Computed values

r²SCAN+rVV10 predicts that Fe adatom on free-standing graphene with a divacancy (remark: this method missed its lab check; may not be converged) has an ETS − E_free atom for penetration through the sheet of -6.03 eV, an E_f of the penetration transition state (μ_Fe = bulk Fe) of -1.15 eV and an ETS for penetration vs. adatom on the pristine sheet of -5.37 eV.
transition-state theory on optB88-vdW//r²SCAN+rVV10 predicts that the reaction [C4H7O2]* + MoCl5 → Cl* + [C4H7O2]MoCl4* at a full inhibitor layer of butanoic acid (bound by nPrCOOH + OH* → C4H7O2* + H2O; 4.5 per nm²) on OH-terminated amorphous Al₂O₃ (7.2 OH nm⁻²) (1.11 nm² cell, gas at 10 Pa) (remark: not checked against measurements; from a constrained structure, not a true saddle; in the adsorbed product the ligand only bridges to the surface; one patch of a glass that a learned potential made; the constraint may raise the top; the slab has a lower form; with estimated vibrations) has a log10 of the back-reaction rate constant in s⁻¹ at 400 °C of 6.3.
HSE06 + transition-state theory with r²SCAN prefactors gives an O vacancy in amorphous In-Ga-Zn oxide (In:Ga:Zn = 4:2:3) (168-atom sample no. 2) (remark: a learned potential made the glass; not checked against measurements) a log10 diffusion coefficient (cm²/s) of the defect with charge +2 at T = 100 °C of -17.0, a log10 diffusion coefficient (cm²/s) of the defect with charge +2 at T = 200 °C of -13.6, a log10 diffusion coefficient (cm²/s) of the defect with charge +2 at T = 300 °C of -11.4 and a log10 diffusion coefficient (cm²/s) of the defect with charge +2 at T = 400 °C of -9.9.
PBE0-D3(BJ)//ωB97X-D3(BJ) gives the gas-phase dissociative ionization e⁻ + Ru(acac)2(CO)2 → Ru(acac)(CO)2 + acac⁺ (rearranged) + 2 e⁻ (acac: acetylacetonato) (remark: not checked against measurements) a 0 K thermochemical limit for the reaction of 11.42 eV.
ωB97M-V/SMD//B3LYP-D4 with 12 explicit outer waters plus a DLPNO-CCSD(T) correction found without them gives the ligand-exchange equilibrium [MoO₂(OH)₂(H₂O)] + C₄H₆O₆ ⇌ [MoO₂(C₄H₅O₆)(OH)(H₂O)] + H₂O in water (ligand, in any protonation state: L-tartrate) (remark: not checked against measurements, and ωB97M-V/SMD's mean absolute error on binding constants is 1.8 log units) a decimal logarithm of the equilibrium constant K at 25 °C of 8.8.
TASK on r²SCAN geometries predicts that the P63mc phase of ZnO incorporating 1.2×10²¹ S atoms per cm³ in place of 2.78% of its O atoms (periodic array of neutral dopants, at the undoped r2SCAN lattice, no spin-orbit coupling) (remark: not checked against measurements) has an electron–dopant scattering potential (rms matrix element × cell volume) for states 0.60 Å⁻¹ apart and 1.05 eV from the band edge of 45 eV Å³.
RPBE + defect scattering theory gives substitutional Te in Ir (Fm3̄m) (remark: spin-orbit coupling would change it) a dρ_0/dc (c → 0) of 4.96 μΩ cm per at.%.
DFT-r2SCAN predicts that bulk SiGe (F-43m) in which 0.926% of the silicon sites are occupied by aluminum (impurity density 2.2×10²⁰ cm⁻³) (ordered alloy, periodic array of neutral dopants, at the undoped r2SCAN lattice, no spin-orbit coupling) (remark: not checked against measurements) has a height of the valence-band maximum (VBM) above the Fermi energy of 0.132 eV and a CBM position above EF of 0.885 eV.
rev-vdW-DF2 gives Mn on W's site beside an adatom of H in free-standing monolayer 2H-WS2 (remark: a lower bound, as the guest's own compounds aren't counted; not checked against measurements) a formation energy when neutral (W-rich, with Mn from α-Mn and H from H2 gas) of 2.52 eV and a formation energy when neutral (S-rich, with Mn from α-Mn and H from H2 gas) of 0.03 eV.
transition-state theory on r²SCAN+rVV10 gives the reaction Mo(NtBu)2(NMe2)2 → Mo(NtBu)2(NMe2)* + NMe2* (Mo(NtBu)2(NMe2)2 = bis(tert-butylimido)bis(dimethylamido)molybdenum) at a full inhibitor layer of butanethiol (bound by BuSH → C4H9* + S* + ½ H2; 2.7 per nm²) on bare W(110) (1.48 nm² cell, gas at 10 Pa) (remark: not checked against measurements; an unconfirmed saddle; the inhibitors move aside, over an unknown barrier; the product can fall back, so it assumes a further step that takes 1 s; with estimated vibrations) a log10(net TOF / s⁻¹) at 150 °C, without competing reactions of -19.5, a log10(net TOF / s⁻¹) at 250 °C, without competing reactions of -19.5 and a log10(net TOF / s⁻¹) at 350 °C, without competing reactions of -19.5.
DFT-r2SCAN gives wurtzite GaN with Lu on 41.7% of the cation sites (stress-free, one quasi-random Ga28Lu20N48 cell, single domain) (remark: the same calculation in r2SCAN+rVV10 missed its lab check) a piezoelectric coefficient d33 of 17.6 pm/V, a piezoelectric coefficient d31 of -7.2 pm/V, a piezoelectric coefficient d15 of -3.7 pm/V and a thin-film piezoelectric coefficient d33,f along c, substrate-clamped of 8.93 pm/V.
r²SCAN with semicore states gives an In atom (bonded to 5 O at 2.07 to 2.16 Å) in amorphous oxide with a metal composition of In:Ga:Zn = 3:1:2 (defect-free, quenched sample 2) (remark: such values missed their lab check, which had only other elements; a learned potential made the glass) a ¹¹⁵In NMR quadrupolar coupling parameter C_Q of -178 MHz.